Calculated properties

r2SCAN+D3(BJ)-ATM predicts that a neutral In-on-Al antisite in AlInGa2O6 (R3) (40-atom cell, from the pure elements) has a defect formation energy of 4.21 eV. SevenNet-l3i5 (machine-learned potential) predicts that a neutral oxygen vacancy defect (next to 3 Al and 1 Zn) in MgZnAl4O8 (F-43m) (28-atom supercell, elemental reference states) has a defect formation energy of 6.24 eV. SCAN predicts that a neutral oxygen vacancy defect (next to 2 Ta and 1 W) in WTaO4 (P-42_1m) (24-atom supercell, elemental reference states) (remark: doubtful: it includes the strain energy of another functional's geometry) has a defect formation energy of 6.23 eV. SevenNet-0 (machine-learned potential) gives a neutral zirconium vacancy defect in ZrTiC2 (R-3m) (28-atom supercell, elemental reference states) a defect formation energy of 6.97 eV. PBE predicts that a neutral O interstitial in NbSi2 (P3212) (27-atom cell, Nb-rich) (remark: doubtful: it includes the strain energy of another functional's geometry) has a defect formation energy of 0.13 eV. PBEsol gives a neutral indium vacancy defect in Sc2InAlN4 (Pmm2) (32-atom supercell, elemental reference states) (remark: doubtful) a defect formation energy of 4.62 eV. optB88-vdW gives neutral rhenium on the molybdenum site (site 1 of 2) in Mo3ReS8 (Imm2) (24-atom supercell, elemental reference states) (remark: doubtful: it includes the strain energy of another functional's geometry) a defect formation energy of 1.79 eV. PET-OMAD-S (machine-learned potential) predicts that neutral carbon at an interstitial site in D023 ZrAl3 (I4/mmm) (Al-rich environment, 40 atoms per supercell) has a defect formation energy of 1.33 eV. PBEsol gives a neutral Rh interstitial in delafossite CuRhO2 (R-3m) (28-atom cell, from the pure elements) (remark: doubtful: it includes the strain energy of another functional's geometry) a defect formation energy of 2.78 eV. PBE gives a neutral P-on-Ag antisite in Sr2AgAuP2 (P-6m2) (24-atom cell, from the pure elements) a defect formation energy of 0.78 eV. PBE gives a neutral copper vacancy defect (site 1 of 4) in Cu6AlSn (Pmm2) (32-atom supercell, elemental reference states) (remark: doubtful: it includes the strain energy of another functional's geometry) a defect formation energy of 0.68 eV. revPBE+D3 gives a neutral Li interstitial in 2H-SiC (P63mc) (under +1.5% of biaxial strain in the (0001) plane, 36-atom cell, C-rich) (remark: doubtful: it includes the strain energy of another functional's geometry) a defect formation energy of 2.83 eV. PET-OMat-S (machine-learned potential) predicts that a neutral silicon vacancy defect (site 1 of 2) in Cs3La3Si2I4 (Cc) (24-atom supercell, elemental reference states) has a defect formation energy of 1.98 eV. MACE-MPA-0 (machine-learned potential) gives neutral germanium on the gallium site in MgGa2GeN4 (Pmm2) (32-atom supercell, elemental reference states) a defect formation energy of 1.10 eV. MACE-MPA-0 (machine-learned potential) predicts that a neutral carbon vacancy defect in TaNbC2 (R-3m) (28-atom supercell, elemental reference states) has a defect formation energy of 0.08 eV. PET-MAD-S 1.6 (machine-learned potential) predicts that a neutral Ta vacancy in TaSiC2 (R3m) (28-atom cell, from the pure elements) has a defect formation energy of 3.84 eV. r2SCAN predicts that neutral iridium on the niobium site in A15 Nb3Ir (Nb-rich environment, 32 atoms per supercell) has a defect formation energy of 2.02 eV. RPBE gives a neutral Bi-on-Co antisite in ZrCoBi (F-43m) (24-atom cell, from the pure elements) (remark: doubtful: it includes the strain energy of another functional's geometry) a defect formation energy of 7.67 eV. PET-MAD-S 1.6 (machine-learned potential) predicts that a neutral selenium vacancy defect (site 4 of 7) in W4SSe7 (P3m1) (36-atom supercell, elemental reference states) (remark: doubtful: it includes the strain energy of another functional's geometry) has a defect formation energy of 3.11 eV. r2SCAN+D4 gives a neutral aluminum vacancy defect in Al3GaP4 (P-43m) (32-atom supercell, elemental reference states) (remark: doubtful) a defect formation energy of 5.49 eV. AM05 predicts that a neutral gallium vacancy defect in GaP (R-3m) (Ga-rich environment, 28 atoms per supercell) (remark: doubtful: it includes the strain energy of another functional's geometry) has a defect formation energy of 2.70 eV. r2SCAN gives a neutral titanium vacancy defect in TiC (R-3m) (32-atom supercell at +3% equibiaxial strain parallel to (111), C-rich growth conditions) a defect formation energy of 7.08 eV. PET-OMat-S (machine-learned potential) gives a neutral Ge vacancy (4-fold site) in Ge3Si3N8 (R-3m) (28-atom cell, from the pure elements) a defect formation energy of 7.72 eV. PET-OMAD-S (machine-learned potential) gives a neutral zirconium vacancy defect in Zr2MoRh3 (R-3m) (24-atom supercell, elemental reference states) a defect formation energy of 3.07 eV.